First-principles data

When a Ga atom (bonded to 4 O; 3.83 Å from the defect) at an O vacancy holding one H (charge +1; as H on metal; the missing O was bonded to 3 Ga; nearest metals Ga at 2.0 Å, Ga at 2.1 Å, Ga at 2.2 Å, In at 3.5 Å and In at 3.7 Å) in amorphous In-Ga oxide (In:Ga = 1:5) is calculated with r2SCAN (remark: such values missed their lab check; a learned potential made the glass; the sign means little, as η is near 1), the ⁷¹Ga C_Q is 15.5 MHz and the EFG tensor asymmetry is 0.93.
When a Ga atom (with a share of the trapped electrons; neighbours O at 1.88, 1.91 and 1.92 Å; nearest metal Ga at 2.54 Å; 1.66 Å from the defect) at an O vacancy (charge 0; the missing O was bonded to 2 Ga and 1 Zn; nearest metals Ga at 1.5 Å, Ga at 1.7 Å, Zn at 2.5 Å, Ga at 3.5 Å and Ga at 3.8 Å) in a-Ga-Zn-O (cation ratio Ga:Zn = 1:1) is calculated with r2SCAN (remark: such values missed their lab check; a learned potential made the glass), the ⁷¹Ga C_Q is -14.4 MHz and the EFG tensor asymmetry is 0.80.
When a Ga atom (bonded to 4 O; 3.70 Å from the defect) at interstitial H (charge -1; as a hydroxyl; nearest metals Ga at 2.5 Å, Zn at 2.6 Å, Ga at 2.7 Å, Zn at 2.8 Å and Ga at 3.0 Å) in a-Ga-Zn-O (cation ratio Ga:Zn = 5:1) is calculated with LAK on r²SCAN geometries (remark: such values missed their lab check; a learned potential made the glass; metals trap two of the electrons), the ⁷¹Ga C_Q is -26.0 MHz.
When a Ga atom (bonded to 4 O at 1.82 to 1.87 Å) in a-Ga-Zn-O (cation ratio Ga:Zn = 2:1) (defect-free, melt-quenched sample 8) is calculated with HSE06 on r²SCAN geometries (remark: such values missed their lab check; a learned potential made the glass), the ⁷¹Ga C_Q is -15.0 MHz.
When a Ga atom (bonded to 4 O at 1.84 to 1.93 Å) in Ga2O3 in the amorphous phase (defect-free, melt-quenched sample 5) is calculated with HSE06 on r²SCAN geometries (remark: such values missed their lab check; a learned potential made the glass), the ⁷¹Ga C_Q is -16.7 MHz.
We ran LAK on r²SCAN geometries on a Ga atom (bonded to 5 O; 3.30 Å from the defect) at an O vacancy (charge +2; the missing O was bonded to 2 In and 1 Ga; nearest metals Ga at 2.0 Å, In at 2.1 Å, In at 2.5 Å, In at 3.0 Å and In at 3.2 Å) in amorphous In-Ga oxide (In:Ga = 1:2) (remark: such values missed their lab check; a learned potential made the glass) and found that its ⁷¹Ga C_Q is 16.0 MHz.
We ran r2SCAN on a Ga atom (bonded to 4 O at 1.84 to 1.87 Å) in a-InGaZnO4 obtained at a quenching rate of 3 K ps⁻¹ (defect-free, melt-quenched sample 6) (remark: such values missed their lab check; a learned potential made the glass) and found that its ⁷¹Ga C_Q is 10.9 MHz and its EFG tensor asymmetry is 0.69.